crystal; space group; case; method; remark; result; expt.
ScIrGa5; P4/mmm; -; DFT-HSE06; -; bulk modulus 107 GPa; -
Ba4Zn; I4/mmm; -; MS-PBEl; -; density of states within about 0.2 eV of the Fermi level 1.504 states/eV per atom; -
Cr2Sn; I4/mmm; -; DFT-PBEsol; -; "density 8.824 g/cm³; mean distance to the nearest neighbour 2.548 Å; lattice constant a 3.066 Å; lattice constant c 8.919 Å; mean distance from the Sn site to its 14 nearest neighbours 2.833 Å"; -
MgBiO3; R-3; (10-10) in-plane biaxial strain of -2%; HISS; -; "calculated smallest direct gap 3.345 eV; energy relative to the unstrained cell 9.161 meV/atom; mean in-plane stress, positive in tension -5.687 GPa"; -
HfS3; P21/m; -; rVV10; -; lowest optical phonon at the zone centre (negative if imaginary) 68.35 cm⁻¹; -
Ti6O; P-31m; +3.6% uniaxial strain along [0001], other dimensions held; r2SCAN-L; -; "density of states within about 0.2 eV of the Fermi level 0.834 states/eV per atom; energy relative to the unstrained cell 15.40 meV/atom; uniaxial stress, positive in tension 8.904 GPa"; -
ordered AlAs0.75Sb0.25; Pmm2; (001) in-plane biaxial strain of -0.5%; PET-OMAD-S (machine-learned potential); -; "mean lattice thermal conductivity at 300 K 34.68 W/(m K); mean lattice thermal conductivity at 300 K with a single isotope of each element 35.02 W/(m K)"; -
La2Rh3Au; R-3m; -; MACE-MPA-0 (machine-learned potential); -; "elastic constant C44 24.00 GPa; Poisson's ratio (Hill average) 0.383; longitudinal speed of sound in a polycrystal 3.774 km/s; transverse speed of sound in a polycrystal 1.643 km/s; elastic Debye temperature 204.1 K"; -
Ti3W2Al; P4/mmm; -; r2SCAN+SOC; -; density of states within about 0.4 eV of the Fermi level 0.937 states/eV per atom; -
ordered Ge2.5Si0.5N4; F-43m; (111) in-plane biaxial strain of -1.5%; DFT-r2SCAN; without LO-TO splitting; highest zone-center phonon 920 cm-1; -
SnPb3Se3Te; R3m; -; MACE-MPA-0 (machine-learned potential); -; volume 33.5 Å³/atom; -
Sn2PbSi; P3m1; with the lattice vectors of Sn2GeSi; BEEF-vdW; -; calculated band gap 0.00 eV; -
PtRh; R-3m; -; r2SCAN+SOC; -; volume 14.5 Å³/atom; -
Y3AlN; Pm-3m; -; PET-OMAD-S (machine-learned potential); -; bulk modulus 88 GPa; -
B2PAs; P-4m2; at 8 GPa; DSH; -; calculated band gap 1.79 eV; -
NaAuC2; C2/m; -; DFT-r2SCAN; -; highest zone-centre vibration of the computed cell 2036 cm⁻¹; -
TiBiS2; P-6m2; [11-20]–[0001] shear strain: +3.6%; PBEsol+DMFT; -; calculated band gap 0.00 eV; -
Mg3ZnO4; Cmmm; +2% biaxial strain in the (001) plane, other dimensions held; evGW@r2SCAN; -; calculated band gap 6.44 eV; -
ordered Sn0.25Ge0.75; R3m; -; DFT-HSE06; -; volume 25.9 Å³/atom; -
BaMg; P4/mmm; -; DFT-HSE06; -; volume 42.3 Å³/atom; -
BaAg2HfSe4; I222; -; DFT-HSE06; -; calculated band gap 1.36 eV; -
ZnAlCl4; P-1; -; rVV10; doubtful; hole mass (harmonic mean over directions) 3.287 m_e; -
scheelite CaWO4; -; [001]–[110] shear strain: +0.75%; DFT-PBEsol; without LO-TO splitting; highest zone-center phonon 906 cm-1; unstrained CaWO4 (scheelite, I41/a): highest zone-centre phonon = 912 cm⁻¹ (single crystal, Raman, Ag mode)
Li7TaO6; R3; under uniaxial strain of +1.2% in the [0001] direction; PET-MAD-S 1.6+D3(BJ) (machine-learned potential); -; "energy relative to the unstrained cell 0.620 meV/atom; uniaxial stress, positive in tension 1.875 GPa"; -
ordered NaCuS0.5Se0.5; Amm2; -; DFT-PBEsol; doubtful; "mean electronic relative permittivity 6.627; long-wavelength refractive index (mean over directions) 2.574"; -
CsPbI3; I4/mcm; -; DD-r2SCANH; -; calculated smallest direct gap 2.734 eV; -
Ba2Al; I4/mmm; -; DFT (LDA); doubtful: it relaxed to a cell whose proportions differ from the given one's by over 8%; lowest optical phonon at the zone centre (negative if imaginary) 74.95 cm⁻¹; -
Sr2RuN2; I4/mmm; -; DFT-HSE06; -; calculated band gap 0.00 eV; -
SrYAuSe3; Cmcm; -; r2SCAN-L; -; volume 25.5 Å³/atom; -
InB3P3Sb; R3m; -; PET-OMAD-S (machine-learned potential); -; "shear modulus (Hill average) 57.17 GPa; Young's modulus (Hill average) 144.9 GPa; elastic constant C11 167.6 GPa; elastic constant C12 49.20 GPa; elastic constant C13 71.52 GPa; elastic constant C33 234.1 GPa"; -
LiAlO2; I-42d; -; DFT (LDA); -; calculated band gap 5.30 eV; -
Al3P2N; I-4m2; -; DFT-HSE06; -; calculated band gap 1.69 eV; -